DFT results

[HSE06] α-quartz silica, As substituting for Si neighboring an O vacancy, charge 0, spin 1/2, about C1 symmetry, nucleus: O with 1 Si at 1.62 Å and 1 As at 1.78 Å, 3.91 Å from the atom with the most spin: p contribution to the site's PAW-sphere spin magnetisation = 0.008 electrons
[HSE06] β-silicon nitride, Pt in an interstitial position, charge +1, spin 1/2, about Ci symmetry, nucleus: N with 3 Si at 1.74 to 1.75 Å, 2.67 Å from the atom with the most spin, mean of 2 alike: p contribution to the site's PAW-sphere spin magnetisation = -0.005 electrons
[HSE06] bixbyite indium oxide, Li substituting for In, charge -1, spin 1/2, on the In site with 6 O at a mean 2.19 Å, about C1 symmetry, nucleus: O with 1 Li at 2.09 Å and 3 In at 2.15 to 2.18 Å, 2.92 Å from the atom with the most spin (remark: this charge is never the stable one): p contribution to the site's PAW-sphere spin magnetisation = 0.032 electrons
[HSE06] AlN (aluminum nitride), Al-on-N antisite, charge +3, spin 1/2, about C1 symmetry, nucleus: N with 4 Al at 1.81 to 1.89 Å, 3.07 Å from the atom with the most spin (remark: this charge is never the stable one): p contribution to the site's PAW-sphere spin magnetisation = 0.039 electrons
[HSE06] monoclinic hafnium oxide in P21/c, Y substituting for Hf, charge +1, spin 1, about C1 symmetry, nucleus: O with 2 Hf at 2.14 to 2.17 Å and 1 Y at 2.36 Å, with the most spin (remark: a lower, rearranged state exists): p contribution to the site's PAW-sphere spin magnetisation = 0.649 electrons
[HSE06] GaN (gallium nitride), Sb substituting for N, charge +2, spin 1, about C1 symmetry, nucleus: N with 4 Ga at 1.91 to 1.98 Å, 3.17 Å from the atom with the most spin (remark: the ground state is unsure): p contribution to the site's PAW-sphere spin magnetisation = 0.064 electrons
[HSE06] InGaZnO4 (IGZO) in P2/m, Se substituting for O, Ga and Zn ordered in rows, charge +3, spin 1/2, on the O site with 1 Ga and 3 In at a mean 2.15 Å, about C1 symmetry, nucleus: O with 1 Zn at 2.00 Å, 2 In at 2.18 to 2.19 Å and 1 Se at 2.28 Å, 2.28 Å from the atom with the most spin (remark: this charge is never the stable one): p contribution to the site's PAW-sphere spin magnetisation = 0.276 electrons
[HSE06] HfZrO4 (HZO) in Pc, Cu substituting for Hf, polar orthorhombic phase, Hf and Zr in alternate (001) planes, charge +1, spin 2, about C1 symmetry, nucleus: O with 1 Cu at 1.95 Å, 1 Hf at 2.13 Å and 2 Zr at 2.15 to 2.28 Å, 1.95 Å from the atom with the most spin (remark: this charge is never the stable one; a lower, rearranged state exists): p contribution to the site's PAW-sphere spin magnetisation = 0.186 electrons
[HSE06] tetragonal rutile tin dioxide, Fe substituting for Sn, charge +1, spin 3/2, about D2h symmetry, nucleus: O with 1 Fe at 1.90 Å and 2 Sn at 2.12 to 2.15 Å, 1.9 Å from the atom with the most spin, mean of 4 alike (remark: the ground state is unsure): p contribution to the site's PAW-sphere spin magnetisation = -0.019 electrons
[HSE06] α-Al2O3 in R-3c, Ge on Al's site, charge 0, spin 1/2, about C3 symmetry, nucleus: O with 3 Al at 1.85 to 1.97 Å and 1 Ge at 2.12 Å, 2.12 Å from the atom with the most spin, mean of 3 alike (remark: this charge is never the stable one): p contribution to the site's PAW-sphere spin magnetisation = 0.046 electrons
[HSE06] ZnO (zinc oxide), Ag substituting for Zn, charge 0, spin 1/2, about C3v symmetry, nucleus: O with 3 Zn at 2.00 Å and 1 Ag at 2.08 Å, 2.08 Å from the atom with the most spin: p contribution to the site's PAW-sphere spin magnetisation = 0.272 electrons
[HSE06] hexagonal La2O3 in P-3m1, vacancy of La, charge -2, spin 1/2, about Cs symmetry, nucleus: O with 4 La at 2.36 to 2.55 Å and 1 O at 2.41 Å, part of the defect, 2.41 Å from the atom with the most spin (remark: this charge is never the stable one; the state is in doubt): p contribution to the site's PAW-sphere spin magnetisation = 0.250 electrons
[HSE06] rutile GeO2 in P42/mnm, vacancy of Ge next to a vacancy of O, charge -1, spin 1/2, about Cs symmetry, nucleus: O with 2 Ge at 1.90 to 1.91 Å, with the most spin: p contribution to the site's PAW-sphere spin magnetisation = 0.713 electrons
[HSE06] β-Ga2O3 in C2/m, Co on Ga's site, charge +1, spin 1/2, on the Ga site with 6 O at a mean 2.00 Å, about Cs symmetry, nucleus: O with 1 Co at 1.84 Å and 2 Ga at 1.88 Å, 1.84 Å from the atom with the most spin: p contribution to the site's PAW-sphere spin magnetisation = 0.053 electrons
[HSE06] Si2N2O (disilicon dinitride oxide) in Cmc21, Al substituting for Si neighboring an O vacancy, charge 0, spin 1/2, about C1 symmetry, nucleus: N with 3 Si at 1.71 to 1.74 Å, 1.71 Å from the atom with the most spin, the highest in isotropic coupling's size of 3 such (remark: this charge is never the stable one): p contribution to the site's PAW-sphere spin magnetisation = 0.042 electrons
[HSE06] monoclinic ZrO2 in P21/c, Fe on Zr's site, charge 0, spin 2, about C1 symmetry, nucleus: O with 1 Fe at 2.00 Å and 3 Zr at 2.20 to 2.36 Å, 2.0 Å from the atom with the most spin (remark: the ground state is unsure): p contribution to the site's PAW-sphere spin magnetisation = -0.026 electrons
[HSE06] 4H-SiC in P63mc, O on C's site next to O on C's site, 4H polytype, charge -1, spin 1/2, on the hexagonal site of C and the hexagonal site of C, about C1 symmetry, nucleus: O with 3 Si at 1.74 to 1.93 Å, part of the defect, 3.97 Å from the atom with the most spin: p contribution to the site's PAW-sphere spin magnetisation = 0.002 electrons
[HSE06] h-boron nitride in P63/mmc, B vacancy, at the measured lattice, charge -2, spin 1/2, about Cs symmetry, nucleus: N with 3 B at 1.44 to 1.49 Å, 2.47 Å from the atom with the most spin, mean of 2 alike: p contribution to the site's PAW-sphere spin magnetisation = 0.015 electrons